DFT results

Calculations on Fe3Ir2PdNi6 [Pmm2] (-2.4% biaxial strain in the (001) plane) with r2SCAN yield a magnetic moment of 1.22 μ_B/atom.

Calculations on BaIrPtO6 [P312] (+1% biaxial strain in the (0001) plane) with HSE06 yield a magnetic moment of 0.33 μ_B/atom.

With PBEsol+D3(BJ), we obtain for Ga3Se2S [P3m1, no. 156] ((0001) biaxial strain, ε = -1.5%) a me* of 0.42 m0.

Calculations on WPd9Au2 [I4/mmm] with MACE-MPA-0 (machine-learned potential) (remark: without LO-TO splitting) yield a maximum zone-center phonon frequency (no LO-TO splitting) of 223 cm⁻¹.

Calculations on TiTa2S2Se4 [P3m1, no. 156] with rev-vdW-DF2 yield a mean atomic volume of 21.6 Å3/atom.

With PBEsol, we obtain for Hf2FeCu [P4/mmm, no. 123] (remark: without LO-TO splitting) a maximum zone-center phonon frequency (no LO-TO splitting) of 199 cm⁻¹.

With r²SCAN-L, we obtain for Au2Ag6Bi [Immm, no. 71] (remark: doubtful: the k-mesh, or the interpolation on it, may be too coarse) a density of states within about 0.2 eV of the Fermi energy of 0.259 states/eV per atom.

Calculations on Mn2Hg3Se2Te3 [C2/m, no. 12] with PBEsol yield a mean atomic volume of 23.7 Å3/atom.

Calculations on Lu2Cu2SrPbS6 [Amm2, no. 38] with HSE06 yield a mean atomic volume of 21.2 Å3/atom.

Calculations on TaTi2 [Fd-3m] with optB88-vdW yield a mean atomic volume of 17.2 Å3/atom.

Calculations on Ba2Ag4Sn3Pb [P-4m2] with GAM yield a density of states within about 0.2 eV of the Fermi energy of 0.696 states/eV per atom.

With PBEsol, we obtain for Ca2HgO2I2 [C2/m, no. 12] (constrained to the Ca2HgO2Br2 lattice) a calculated band-gap energy of 2.23 eV.

Calculations on Ni5Si [Cmmm, no. 65] (spin polarization neglected) with LAK (remark: doubtful: it includes the strain energy of another functional's geometry) yield an energy with respect to the ferromagnetically initialized state of 52.12 meV per Ni atom.

Calculations on Ti2PtSe6 [C2/m, no. 12] (at 1.5 gigapascals) with vdW-DF-C09 yield a density of states within about 0.2 eV of the Fermi energy of 0.216 states/eV per atom.

Calculations on TaFe2 [Fd-3m] with optB88-vdW yield a mean atomic volume of 13.0 Å3/atom.

Calculations on Mg3Hg3Se2Te4 [P3m1] with r2SCAN yield a hole effective mass (harmonic mean over directions) of 0.139 m0, an isotropic shear modulus μ (Hill approximation) of 14.30 GPa, an E_VRH of 38.47 GPa, an elastic tensor component C11 of 62.78 GPa and an elastic tensor component C12 of 34.83 GPa.